Q: What does r2SCAN+rVV10 give for non-crystalline Pb-doped TiO2 (21 cation % Pb) (remark: a learned potential made the glass)?
A: The specific heat capacity in the harmonic approximation at 100 K is 0.196 kJ/(kg K), the specific heat capacity in the harmonic approximation at 150 K is 0.296 kJ/(kg K), the specific heat capacity in the harmonic approximation at 200 K is 0.374 kJ/(kg K), the specific heat capacity in the harmonic approximation at 250 K is 0.432 kJ/(kg K), the specific heat capacity in the harmonic approximation at 300 K is 0.475 kJ/(kg K) and the specific heat capacity in the harmonic approximation at 400 K is 0.530 kJ/(kg K).

Q: What does r2SCAN+rVV10 give for amorphous Ge28Sb9Te63 (remark: a learned potential made the glass)?
A: The specific heat capacity in the harmonic approximation at 100 K is 0.180 kJ/(kg K), the specific heat capacity in the harmonic approximation at 150 K is 0.201 kJ/(kg K), the specific heat capacity in the harmonic approximation at 200 K is 0.210 kJ/(kg K), the specific heat capacity in the harmonic approximation at 250 K is 0.215 kJ/(kg K), the specific heat capacity in the harmonic approximation at 300 K is 0.217 kJ/(kg K) and the specific heat capacity in the harmonic approximation at 400 K is 0.220 kJ/(kg K).

Q: What does r2SCAN+rVV10 give for amorphous SiO2–B2O3–Na2O–CaO–MgO (65 mol% SiO2, 5 mol% B2O3, 17.6 mol% Na2O, 7.5 mol% CaO, 4.9 mol% MgO) (remark: a learned potential made the glass)?
A: The specific heat capacity in the harmonic approximation at 100 K is 0.339 kJ/(kg K), the specific heat capacity in the harmonic approximation at 150 K is 0.500 kJ/(kg K), the specific heat capacity in the harmonic approximation at 200 K is 0.625 kJ/(kg K), the specific heat capacity in the harmonic approximation at 250 K is 0.726 kJ/(kg K), the specific heat capacity in the harmonic approximation at 300 K is 0.808 kJ/(kg K) and the specific heat capacity in the harmonic approximation at 400 K is 0.931 kJ/(kg K).

Q: What does r2SCAN+rVV10 give for non-crystalline silicon-sulfur (33 at.% Si and 67 at.% S) (remark: a learned potential made the glass)?
A: The specific heat capacity in the harmonic approximation at 100 K is 0.330 kJ/(kg K), the specific heat capacity in the harmonic approximation at 150 K is 0.454 kJ/(kg K), the specific heat capacity in the harmonic approximation at 200 K is 0.547 kJ/(kg K), the specific heat capacity in the harmonic approximation at 250 K is 0.614 kJ/(kg K), the specific heat capacity in the harmonic approximation at 300 K is 0.660 kJ/(kg K) and the specific heat capacity in the harmonic approximation at 400 K is 0.717 kJ/(kg K).

Q: What does r2SCAN+rVV10 give for amorphous Sn65Ga35 oxide (remark: a learned potential made the glass)?
A: The specific heat capacity in the harmonic approximation at 100 K is 0.164 kJ/(kg K), the specific heat capacity in the harmonic approximation at 150 K is 0.248 kJ/(kg K), the specific heat capacity in the harmonic approximation at 200 K is 0.315 kJ/(kg K), the specific heat capacity in the harmonic approximation at 250 K is 0.365 kJ/(kg K), the specific heat capacity in the harmonic approximation at 300 K is 0.402 kJ/(kg K) and the specific heat capacity in the harmonic approximation at 400 K is 0.450 kJ/(kg K).

Q: What does r2SCAN+rVV10 give for non-crystalline SiC4.882 (mass density 2.318 g cm⁻³) (remark: a learned potential made the glass)?
A: The specific heat capacity in the harmonic approximation at 100 K is 0.176 kJ/(kg K), the specific heat capacity in the harmonic approximation at 150 K is 0.339 kJ/(kg K), the specific heat capacity in the harmonic approximation at 200 K is 0.500 kJ/(kg K), the specific heat capacity in the harmonic approximation at 250 K is 0.648 kJ/(kg K), the specific heat capacity in the harmonic approximation at 300 K is 0.780 kJ/(kg K) and the specific heat capacity in the harmonic approximation at 400 K is 0.997 kJ/(kg K).

Q: What does DFT-r2SCAN give for amorphous cobalt-tantalum-phosphorus (65 at.% Co, 16 at.% Ta and 19 at.% P) (remark: a learned potential made the glass)?
A: The specific heat capacity in the harmonic approximation at 100 K is 0.178 kJ/(kg K), the specific heat capacity in the harmonic approximation at 150 K is 0.241 kJ/(kg K), the specific heat capacity in the harmonic approximation at 200 K is 0.276 kJ/(kg K), the specific heat capacity in the harmonic approximation at 250 K is 0.296 kJ/(kg K), the specific heat capacity in the harmonic approximation at 300 K is 0.308 kJ/(kg K) and the specific heat capacity in the harmonic approximation at 400 K is 0.322 kJ/(kg K).

Task: estimate the r2SCAN+rVV10 result for amorphous As22Te66Se12 (remark: a learned potential made the glass).
Answer: specific heat capacity in the harmonic approximation at 500 K 0.224 kJ/(kg K) and specific heat capacity in the harmonic approximation at 600 K 0.225 kJ/(kg K)

Task: estimate the r2SCAN+rVV10 result for non-crystalline Sc6.6O63.6Al11.9Si17.9 (remark: a learned potential made the glass).
Answer: specific heat capacity in the harmonic approximation at 500 K 0.949 kJ/(kg K) and specific heat capacity in the harmonic approximation at 600 K 1.00 kJ/(kg K)

Task: estimate the r2SCAN+rVV10 result for non-crystalline La-Sr-O (cation ratio La:Sr = 72:28) (remark: a learned potential made the glass).
Answer: specific heat capacity in the harmonic approximation at 500 K 0.382 kJ/(kg K) and specific heat capacity in the harmonic approximation at 600 K 0.388 kJ/(kg K)

Q: What does r2SCAN+rVV10 give for non-crystalline Nb-doped HfO2 (6 cation % Nb) (remark: a learned potential made the glass)?
A: The specific heat capacity in the harmonic approximation at 100 K is 0.116 kJ/(kg K), the specific heat capacity in the harmonic approximation at 150 K is 0.173 kJ/(kg K), the specific heat capacity in the harmonic approximation at 200 K is 0.218 kJ/(kg K), the specific heat capacity in the harmonic approximation at 250 K is 0.252 kJ/(kg K), the specific heat capacity in the harmonic approximation at 300 K is 0.277 kJ/(kg K) and the specific heat capacity in the harmonic approximation at 400 K is 0.309 kJ/(kg K).

Task: estimate the r2SCAN+rVV10 result for non-crystalline Hf19.3Ba9.3Si7Zr3.1O47.8N13.5 (remark: a learned potential made the glass).
Answer: specific heat capacity in the harmonic approximation at 500 K 0.358 kJ/(kg K) and specific heat capacity in the harmonic approximation at 600 K 0.370 kJ/(kg K)

Q: What does r2SCAN+rVV10 give for non-crystalline Ta-Hf-Al-O (cation ratio Ta:Hf:Al = 57:29:14) (remark: a learned potential made the glass)?
A: The specific heat capacity in the harmonic approximation at 100 K is 0.127 kJ/(kg K), the specific heat capacity in the harmonic approximation at 150 K is 0.188 kJ/(kg K), the specific heat capacity in the harmonic approximation at 200 K is 0.236 kJ/(kg K), the specific heat capacity in the harmonic approximation at 250 K is 0.274 kJ/(kg K), the specific heat capacity in the harmonic approximation at 300 K is 0.302 kJ/(kg K) and the specific heat capacity in the harmonic approximation at 400 K is 0.339 kJ/(kg K).

Task: estimate the r2SCAN+rVV10 result for non-crystalline Al31.4Si7.6B3.4O38N19.6 (remark: a learned potential made the glass).
Answer: specific heat capacity in the harmonic approximation at 500 K 1.02 kJ/(kg K) and specific heat capacity in the harmonic approximation at 600 K 1.08 kJ/(kg K)

Task: estimate the r2SCAN+rVV10 result for amorphous As22Sb22Te32Se24 (remark: a learned potential made the glass).
Answer: specific heat capacity in the harmonic approximation at 100 K 0.189 kJ/(kg K), specific heat capacity in the harmonic approximation at 150 K 0.215 kJ/(kg K), specific heat capacity in the harmonic approximation at 200 K 0.226 kJ/(kg K), specific heat capacity in the harmonic approximation at 250 K 0.231 kJ/(kg K), specific heat capacity in the harmonic approximation at 300 K 0.234 kJ/(kg K) and specific heat capacity in the harmonic approximation at 400 K 0.238 kJ/(kg K)

Task: estimate the r2SCAN+rVV10 result for non-crystalline Si27.6Zr7.2Al5.2O25.2N34.8 (remark: a learned potential made the glass).
Answer: specific heat capacity in the harmonic approximation at 500 K 0.810 kJ/(kg K) and specific heat capacity in the harmonic approximation at 600 K 0.861 kJ/(kg K)